| formula | space group | case | method | remark | result |
|---|---|---|---|---|---|
| AlN(0001), with three F for every four top Al atoms, after replacing 2.0 N per nm² by 3 F each | - | reaction N(surface) + 3 HF(g) → 3 F(surface) + NH3(g), 1.00 nm² cell | RPA@PBEsol//r²SCAN+rVV10 | not checked against measurements; a rebuilt layer, which a real surface needn't reach; the polar slab has an unscreened field | mean ΔE_rxn from zero up to this coverage -4.30 eV |
| Co(iPr-dad)2 adsorbed on Co/Si-terminated CoSi(100) precovered with 10.2 H per nm² | - | 1.56 nm² cell, iPr-dad: 1,4-diisopropyl-1,4-diazabutadiene | r²SCAN+rVV10//rev-vdW-DF2 | the same calculation in rev-vdW-DF2 missed its lab check on clean surfaces; the energy of spin polarization is rev-vdW-DF2's; the slab's lower magnetic state isn't used | adsorbate binding energy (negative = attractive) -0.94 eV |
| O at the Σ17 (530)[001] symmetric tilt grain boundary in bcc W | - | one solute atom per 0.88 nm² | DFT (PBEsol) | only its sign in r2SCAN was checked against measurements | Rice-Wang change in work of separation per solute atom, solute left in its as-cleaved position (negative if embrittling) -2.23 eV |
| fluorine substituting for oxygen in amorphous indium gallium zinc oxide (In:Ga:Zn = 3:2:1) | - | averaged across sites | r2SCAN meta-GGA | a learned potential made the glass; not checked against measurements; some of the neutral vacancies are shallow in r2SCAN, and may ionise in a larger cell | Fermi level, counted upwards from the conduction band minimum, at which the ion takes two electrons and parts into a neutral O vacancy and a distant ion (charge +1) 0.87 eV |
| polar orthorhombic (Pca21) ZrO2 with Al on 3.12% of the cation sites and H on 1.56% of the anion sites | - | cell and ions relaxed to zero stress, single Zr31AlO63H SQS cell, single-domain state, 1 along the long axis, 3 along P measured from the fluorite phase | HSE06 hybrid DFT | not checked against measurements | piezoelectric stress coefficient e33 -1.57 C/m²; piezoelectric stress coefficient e31 -2.07 C/m²; piezoelectric stress coefficient e32 -1.80 C/m²; piezoelectric stress coefficient e15 -0.36 C/m²; piezoelectric stress coefficient e24 0.66 C/m² |
| gas-phase addition W((CH3)3CN)2(N(CH3)2)2 + NH3 → W((CH3)3CNH)((CH3)3CN)(N(CH3)2)2(NH2) | - | - | ωB97X-D3(BJ) | - | 298 K reaction entropy at 1 bar -187.2 J/(mol K); zero-point energy correction to the reaction enthalpy 16.0 kJ mol⁻¹ |
| HfZrO4 | Pc | Ga on Hf's site next to W on Hf's site, polar orthorhombic phase, Hf and Zr in alternate (001) planes, charge -2, spin 3/2, about C1 symmetry, nucleus: Hf with 7 O at 2.04 to 2.26 Å, 3.43 Å from the atom with the most spin | PBEsol on HSE06 geometries | - | ∫(ρ↑ − ρ↓) dV over the atom's Voronoi cell 0.013 electrons |
| 3C-SiC | F-43m | interstitial Pt, charge +2 | r²SCAN + T-matrix | not checked against measurements; the defect's scattering is probably a little low; a charged defect's resonance can depend on the cell's size | lowest frequency of resonant phonon scattering, identified from phase shifts, sharp or broad 2.8 THz |
| sphalerite ZnSe | - | H dopant on a Se site (H(Se)), defect charge +1, H in a relaxed off-site position, scattering by free carriers excluded, 1e20 defects per cm³ | r²SCAN + T-matrix and Boltzmann transport | this method missed its lab check on dopants that give free carriers | average phonon-defect relaxation rate 1/τ at 0.5 THz, mass mismatch only 0.024 ns⁻¹; average phonon-defect relaxation rate 1/τ at 1 THz, mass mismatch only 0.40 ns⁻¹; average phonon-defect relaxation rate 1/τ at 1.5 THz, mass mismatch only 2.2 ns⁻¹; average phonon-defect relaxation rate 1/τ at 2 THz, mass mismatch only 9.2 ns⁻¹; average phonon-defect relaxation rate 1/τ at 3 THz, mass mismatch only 36 ns⁻¹ |
| aqueous-phase [Ca(C3H3O4)(H2O)6]+ | - | dodecahedral, singlet, ligand bound by 2 carboxyl O, protonated at carboxyl O; ligand, in any protonation state: malonate | ωB97M-V/SMD//B3LYP-D4 with no outer waters | - | highest occupied molecular orbital (HOMO) energy -10.328 eV; energy of the lowest unoccupied molecular orbital (which may be diffuse) 0.374 eV; continuum solvation energy -408.6 kJ mol⁻¹; dipole moment (origin at the center of mass) 24.95 D |
| TiSi | Pnma | interstitial P, most stable site, P next to 4 Ti and 4 Si | r2SCAN meta-GGA | rough, from a coarse k-mesh | Ω_rel 16.7 Å3 |
| wurtzite GaN | P63mc | Ca on Ga's site next to F on N's site, charge 0, spin 1/2, about C1 symmetry, nucleus: N with 4 Ga at 1.93 to 1.96 Å, 1.96 Å from the atom with the most spin, the lower in isotropic coupling's size of 2 such | DD-PBE0 on HSE06 geometries | this charge is never the stable one | a_iso(¹⁴N) 36.7 MHz; dipolar hyperfine coupling T of ¹⁴N (A∥ = A_iso + 2T) 3.81 MHz; ¹⁴N nuclear quadrupole coupling constant 0.17 MHz; ∫(ρ↑ − ρ↓) dV over the atom's Voronoi cell 0.086 electrons |
| protolytic elimination of HCl from ReCl5 + H2O2 to form Re(OOH)Cl4 in the gas phase | - | - | ωB97X-D3(BJ) | - | entropy change from separated reactants to the triplet-path TS at 298 K and 1 bar -164.3 J/(mol K); ΔZPVE from separated reactants to the transition state on the triplet PES -8.8 kJ mol⁻¹ |
| bare (001) surface of C54-TiSi2 | - | Si atom (in CH3Cl2Si; bonded to C and 2 Cl, and to Si of the surface) of reacted SiMeCl3 (split into CH3Cl2Si (on Si and Ti) and Cl (on Ti)), adsorbate coverage of 0.64 per nm² | r²SCAN ΔSCF on r²SCAN+rVV10 geometries | not checked against measurements; the thin slab distorts; the surface is metastable, as it has a lower form; other products may be lower | core-level Si 2p3/2 binding-energy shift (relative to Si bonded to C and 3 Cl in gaseous SiMeCl3, after adding the adsorbate-free surface's work function) -3.67 eV; initial-state part of the Si 2p3/2 shift (relative to Si bonded to C and 3 Cl in gaseous SiMeCl3, after adding the adsorbate-free surface's work function) -0.88 eV; final-state (screening) part of the Si 2p3/2 shift (relative to Si bonded to C and 3 Cl in gaseous SiMeCl3, after adding the adsorbate-free surface's work function) -2.79 eV |
| bare Ge(100), with buckled dimers (p(2×2)) | - | adsorbed product of the step AlMe2(OiPr) → AlMe(OiPr)* + Me*, coverage 0.78 per nm² | r²SCAN on r²SCAN+rVV10 geometries | the product may have lower forms | adsorbate-induced vacuum level shift relative to the adsorbate-free surface -0.86 eV |
| second intermediate in the aqueous cleavage of the Si-Si bond of Si(OH)F-Si on an edge of a ten-atom cage cut from silicon and capped with H, as on a (100) face (a cluster model of silicon) by HF with H3O⁺ | - | 3 further explicit waters, etchant at 1 mol/L, its parts already together, associative path; at this point: with the bond broken and a new group on the center | B3LYP-D4/C-PCM | - | Si–Si distance to the leaving group 4.195 angstrom |
| bare CoSi2(111), ending in a Si-Co-Si trilayer | - | ordered monolayer of the carboxylic acid C5H10O2 (R-COOH → RCOO* + ½ H2, R = butyl), 2-molecule cell, 5.47 molecules/nm² | BEEF-vdW on rev-vdW-DF2 geometries | not checked against measurements | Φ_bare 5.36 eV |
| pristine Si(001)(2×1) | - | reaction Al(CH3)3(g) → Al(CH3)2* + CH3* (dissociative adsorption; the two halves go to neighbouring atoms of two dimers in one row) at whichever two nearby dimer atoms give the lowest path (bare Si and bare Si), in-plane supercell area of 2.36 nm² | r²SCAN+rVV10 | a state with two lone dangling bonds may have a lower, spin-polarized form; its k-points omit Γ, so the gap may be too wide | computed E_LUMO − E_HOMO of the thin slab with the products on the surface (surface states counted) 0.54 eV |
| Si_Mo at the coincidence interface of tetragonal MoSi2(110) with TiN(001) | - | antisite on the most open Mo site, interfacial coverage 1 atom / 1.06 nm², surface cells matched 6:12, rotation 1.7°, TiN strained 2.7% and -3.8% | r2SCAN meta-GGA | not checked against measurements; an idealized interface, with no sites tried inside the TiN | E_seg vs. substitutional solute in bulk MoSi2 (E_seg < 0: segregation favored) -3.36 eV |
| Al3Ti | I4/mmm | Mo diffusion via vacancies, from substitutional Mo on the Al sublattice plus an Al vacancy, the most stable pair having Mo on an Ti site | RPBE on r²SCAN geometries | not checked against measurements; a lower, disordered structure isn't counted; the host rearranges differently round the pair and the lone vacancy | solute–vacancy binding energy (positive = attractive) 0.76 eV |
| 2D MoS2 (one layer) with added F at 2.9 nm⁻² | - | recoil ejection of S2MoF3 from the surface, 1.40 nm² cell, 0 K, one simulation of a 4.113 eV kick along the outward normal to the whole S2MoF3 unit, which is anchored by 2 S-Mo bonds and whose S sits 3.93 Å below the top atom | r²SCAN molecular dynamics | - | change in potential energy ΔU at t = 27.66 fs 0.59 eV; change in potential energy ΔU at t = 60.35 fs 1.56 eV; change in potential energy ΔU at t = 99.58 fs 2.56 eV; change in potential energy ΔU at t = 158.42 fs 2.97 eV |
| thermal ALD of iridium on Ir(111) with Ir(N,N'-dimethylacetamidinate)(CO)2 followed by SiH(CH3)3 | - | doses: 10 Pa for 2 s then 100 Pa for 10 s, with 5 s purges, Me-amd: N,N'-dimethylacetamidinate | a mean-field microkinetic model on rev-vdW-DF2 (worse than guessing on published processes) | this model missed its lab check; the model has no sink for the precursor's carbon, so any that stays limits growth; no growth of Ir, with solid C favoured; that may be false, as this functional puts deposition too far uphill | net per-cycle Ir growth at 100 °C 0.016 atoms/nm² |
| bixbyite In2O3 | Ia-3 | S dopant on an O site (S(O)), defect charge +2, C1 point symmetry | PBEsol at r²SCAN's lattice | - | bond length r(S–O) in the defect centre 1.683 angstrom |
| shorted capacitor with a tetragonal PbTiO3 (001) ferroelectric layer (P4mm) on SrRuO3(001) with SrO termination and under Ir(001) | - | 17 cation planes terminated by TiO2, cubic perovskite SrRuO3 and fcc Ir electrodes strained to the film, abrupt, single domain, P pointing away from the top electrode | LDA on r²SCAN+rVV10 geometries | not checked against measurements; carriers spilled into the film in r2SCAN+rVV10, so barriers and fields reflect a pinned band edge, not the interface | internal electric field along the film normal (positive along the polarization) -2.1 MV/cm |
| baddeleyite-type HfO2 | - | Sc-W pair (Sc(Hf)–W(Hf)), charge -1, spin 1, about C1 symmetry, nucleus: Sc with 7 O at 2.07 to 2.35 Å, part of the defect, 3.25 Å from the atom with the most spin | r²SCAN on HSE06 geometries | not checked against measurements | CQ(⁴⁵Sc) -9.88 MHz |
| amorphous In-Zn-O with In:Zn = 1:2 | - | Zn atom (bonded to 5 O; 3.86 Å from the defect) at interstitial H (charge -1; as a hydroxyl; nearest metals Zn at 2.2 Å, In at 2.5 Å, Zn at 2.5 Å, Zn at 2.6 Å and Zn at 2.7 Å) | r2SCAN meta-GGA | such values missed their lab check; a learned potential made the glass; it may ionize in a larger cell; metals trap two of the electrons, and in HSE06 such forms are almost never as stable as charge +1; includes a lasting rearrangement of the glass | C_Q (e²qQ/h) of ⁶⁷Zn 7.7 MHz; asymmetry parameter of the nuclear quadrupole interaction 0.64 |
| parallel bilayer of CdI2-type ZnBr2 on ZrS2 in AbC AbC stacking | - | stacking listed bottom to top, anions in uppercase, layers strained to a common in-plane lattice constant | rev-vdW-DF2 with spin-orbit coupling | not checked against measurements | computed band gap 1.16 eV |
| amorphous In-Ga-O with In:Ga = 1:5 | - | Ga atom (bonded to 4 O at 1.80 to 1.88 Å) (the higher in coupling of 2 such), defect-free quenched configuration #3 | HSE06 on r²SCAN geometries | such values missed their lab check; a learned potential made the glass | ⁷¹Ga C_Q 18.1 MHz |
| zinc substituting for aluminum at the coincidence interface between Al-terminated θ-CuAl2(001) and TiN(001) | - | interfacial solute density of one atom per 0.72 nm², 1:4 surface cells in coincidence at 0°, TiN side strained by 0.3% and 0.3% | RPBE | the same calculation in r2SCAN missed its lab check; an idealized interface, with no sites tried inside the TiN | Rice-Wang strengthening energy per solute atom (positive = strengthening, negative = embrittling), solute remaining on the CuAl2 surface -0.31 eV |
| Cl added to a regular As-As bond near the interface of Al2O3 on the As-terminated (001) face of In0.5Ga0.5As | - | 1.2 Å deep in In0.5Ga0.5As, interface 1, top As-terminated In0.5Ga0.5As(001)/Al2O3 interface | HISS | one site in one model; the passivant doesn't stay bonded at the defect; includes a wider rearrangement of the stack; not checked against measurements | passivation reaction energy relative to Cl2 molecules, with the Fermi level at In0.5Ga0.5As midgap (negative if exothermic) -1.96 eV; passivation reaction energy (negative if exothermic) from HCl, releasing 1/2 H2, Fermi level at mid-gap of In0.5Ga0.5As -0.94 eV |
| gaseous SrCl | - | name: strontium monochloride | binary-encounter-Bethe (BEB) theory on G0W0 levels//ωB97X-D3(BJ) | not checked against measurements | total electron ionization cross section at 8 eV 1.40 Å²; total electron ionization cross section at 10 eV 2.35 Å²; total electron ionization cross section at 12 eV 3.60 Å²; total electron ionization cross section at 15 eV 5.39 Å²; total electron ionization cross section at 20 eV 7.28 Å²; total electron ionization cross section at 30 eV 8.94 Å² |
| Se-site-doped 2H-MoSe2 (P63/mmc) with an atomic ratio P/(Se + P) of 1% (3.2×10²⁰ cm⁻³) | - | layered bulk, neutral dopants in a periodic supercell, undoped r2SCAN+rVV10 lattice parameters, without SOC | r²SCAN on r²SCAN+rVV10 geometries | not checked against measurements | EF depth below EV (undoped host in the RBA, same hole density p) 0.180 eV; density of states at the Fermi energy for a rigid-band model of the pristine host with equal hole density 2.7e+21 per eV per cm³ |